First-principles data

crystal & symmetry & case & theory & remark & result \\
\hline
MoCo$_{5}$ & R$\bar{3}$c & neutral Co-on-Mo antisite ($\mathrm{Co_{Mo}}$), 36-atom cell, Mo-rich & N12 & doubtful: it includes the strain energy of another functional's geometry & energy of formation 0.19 eV \\
iron(II) diphosphate & C2/m & Si substitutional on P ($\mathrm{Si_{P}}$), 1 in 6 & r2SCAN meta-GGA & - & average distance from the dopant site to its 4 nearest neighbors 1.625 Å \\
(001) Ir$_{2}$Rh surface & Immm & 12.1 Å film & DFT (PBEsol) & - & mean density of states in a window of roughly ±0.2 eV centred on E$_{F}$ 1.379 states/eV per atom \\
Hf$_{2}$CoCuGe$_{2}$ & P3m1 & - & PET-OMat-S (machine-learned potential) & - & K$_{0}$ 140 GPa \\
Cr4N & Fdd2 & (010) surface, 6.9 Å film & DFT (PBEsol) & - & mean density of states in a window of roughly ±0.2 eV centred on E$_{F}$ 1.004 states/eV per atom \\
(110) HgZnSe$_{2}$ surface & I$\bar{4}$2d & 10.4 Å film & N12-SX & - & electron affinity (EA) 4.07 eV \\
Sc$_{6}$Ru$_{3}$Ir$_{2}$ & Immm & - & r2SCAN meta-GGA & - & enthalpy of formation -0.73 eV per atom \\
Y$_{3}$Pd$_{2}$In$_{3}$ & P31m & neutral Y-on-In antisite ($\mathrm{Y_{In}}$), 24-atom cell, from the pure elements & HSE06 hybrid DFT & doubtful: it includes the strain energy of another functional's geometry & energy of formation 0.85 eV \\
ScRh$_{6}$As$_{4}$ & P$\bar{6}$m2 & neutral Rh vacancy ($\mathrm{V_{Rh}}$) (11-fold site), 33-atom cell & optB88-vdW & - & mean density of states in a window of roughly ±0.4 eV centred on E$_{F}$ 0.532 states/eV per atom \\
manganous carbonate & P2/c & Sn substitutional on C ($\mathrm{Sn_{C}}$), 1 in 6 & r2SCAN meta-GGA & not the ground state & ΔE$_{sub}$ 1.33 eV \\
RuC2 & Pmmn & - & DFT (PBEsol) & - & calculated energy gap 0.00 eV \\
Zr$_{3}$Pt$_{2}$AuAl$_{3}$ & P31m & Fe substitutional on Pt ($\mathrm{Fe_{Pt}}$), 1 in 6 & MACE-MPA-0 (machine-learned potential) & - & ΔE$_{sub}$ 1.93 eV \\
(100) BaCaCdSb$_{2}$ surface & Cmc2$_{1}$ & 9.4 Å film & HSE06 hybrid DFT & - & surface energy per unit area 0.68 J m-2 \\
(110) Ni$_{3}$InAl$_{2}$ surface & P4/mmm & 6.2 Å film & GAM & - & work function 4.52 eV \\
TiWPt$_{2}$Si$_{4}$ & P4/mmm & neutral W vacancy ($\mathrm{V_{W}}$), 32-atom cell & r2SCAN-L & - & mean density of states in a window of roughly ±0.4 eV centred on E$_{F}$ 0.487 states/eV per atom \\
Bi$_{3}$SbSTe$_{5}$ & Cm & neutral Te vacancy ($\mathrm{V_{Te}}$) (site 1 of 5), 30-atom cell, from the pure elements & SCAN+rVV10 & doubtful: it includes the strain energy of another functional's geometry & energy of formation 1.79 eV \\